Calculated properties

| formula | case | theory | remark | result |
|---|---|---|---|---|
| three-step thermal ALD process for MoSi2 with a MoO2Br2 dose, a Si2Cl6 dose and a H2 dose, in that order, on Mo/Si-terminated tetragonal MoSi2(110) | doses: 10 Pa for 2 s then 100 Pa for 10 s then 100 Pa for 10 s, with 5 s purges | a mean-field microkinetic model on optB88-vdW//rev-vdW-DF2 (worse than guessing on published processes) | this model missed its lab check; some by-products' volatility is assumed; self-limited growth, with solid SiO2 favoured | net growth per cycle (GPC) of Mo at 300 °C 0.17 atoms/nm²; net growth per cycle (GPC) of Si at 300 °C 0.34 atoms/nm²; net growth per cycle (GPC) of Mo at 400 °C 1.4 atoms/nm²; net growth per cycle (GPC) of Si at 400 °C 2.8 atoms/nm² |
| Mo5Si3-on-Mo5Si3(110) thermal ALD (Si termination, Mo(N(CH3)2)4 first, SiH2I2 second) | doses: 10 Pa for 2 s then 100 Pa for 10 s, with 5 s purges | a mean-field microkinetic model on optB88-vdW//rev-vdW-DF2 (worse than guessing on published processes) | this model missed its lab check; growth from the precursor alone may be false; the model has no sink for the precursor's carbon, so any that stays limits growth; some by-products' volatility is assumed; self-limited growth, off the film's composition, with solid C favoured; the precursor alone deposits more if its residues can form a compound; growth that counts as self-limited may still rise with the dose | net growth per cycle (GPC) of Mo at 400 °C 2.5 atoms/nm²; net growth per cycle (GPC) of Si at 400 °C 5.1 atoms/nm² |
| thermal ALD of Mo on Mo(111) from Mo(CO)6, then H2 | doses: 10 Pa for 2 s then 100 Pa for 10 s, with 5 s purges | a mean-field microkinetic model on r²SCAN+rVV10//rev-vdW-DF2 (worse than guessing on published processes) | this model missed its lab check; the model has no sink for the precursor's carbon, so any that stays limits growth; saturation is unsure, as dense layers rebuild the surface; unlimited, CVD-like growth from an endless supply of gas, with solid C favoured; the precursor alone deposits more if its residues can form a compound | net growth per cycle (GPC) of Mo at 100 °C 0.25 atoms/nm²; net growth per cycle (GPC) of Mo at 200 °C 34 atoms/nm²; net growth per cycle (GPC) of Mo at 300 °C 5700 atoms/nm²; net growth per cycle (GPC) of Mo at 400 °C 7600 atoms/nm² |